| Crystal | Case | Method | Remark | Result |
|---|---|---|---|---|
| free pair of neutral nitrogen and vanadium atoms | lowest-energy spin-unrestricted solution found | scalar-relativistic LDA | unlike r2SCAN's | net number of unpaired spins (0.45 Å apart) 0.00; net number of unpaired spins (0.5 Å apart) 0.00 |
| free pair of neutral sodium and antimony atoms | lowest-energy spin-unrestricted solution found | scalar-relativistic r²SCAN | - | net number of unpaired spins (1.8 Å apart) 2; net number of unpaired spins (2 Å apart) 2; net number of unpaired spins (2.2 Å apart) 2; net number of unpaired spins (2.4 Å apart) 2; net number of unpaired spins (2.6 Å apart) 2 |
| free pair of neutral calcium and nickel atoms | lowest-energy spin-unrestricted solution found | scalar-relativistic Hartree-Fock | unlike r2SCAN's | net number of unpaired spins (0.6 Å apart) 2; net number of unpaired spins (1.8 Å apart) 2; net number of unpaired spins (2 Å apart) 2 |
| an isolated pair of neutral Li and Ca atoms | lowest electronic state found, spin-unrestricted | scalar-relativistic MP2 | unlike r2SCAN's | net number of unpaired spins (1.6 Å apart) 1 |
| free pair of neutral chromium and thallium atoms | lowest-energy spin-unrestricted solution found | scalar-relativistic CCSD(T) | unlike r2SCAN's | net number of unpaired spins (1.2 Å apart) 3; net number of unpaired spins (1.4 Å apart) 7 |
| free pair of neutral cobalt and ruthenium atoms | lowest-energy spin-unrestricted solution found | scalar-relativistic r²SCAN | - | net number of unpaired spins (1.3 Å apart) 1; net number of unpaired spins (1.4 Å apart) 1; net number of unpaired spins (1.5 Å apart) 3; net number of unpaired spins (1.6 Å apart) 3; net number of unpaired spins (1.8 Å apart) 5; net number of unpaired spins (2 Å apart) 5 |
| free pair of neutral palladium and bismuth atoms | lowest-energy spin-unrestricted solution found | scalar-relativistic PBE0 | unlike r2SCAN's | net number of unpaired spins (0.6 Å apart) 3; net number of unpaired spins (2.2 Å apart) 3 |
| free pair of neutral manganese and cesium atoms | lowest-energy spin-unrestricted solution found | scalar-relativistic CCSD(T) | less sure, as one determinant describes the pair poorly; unlike r2SCAN's | net number of unpaired spins (1.6 Å apart) 2 |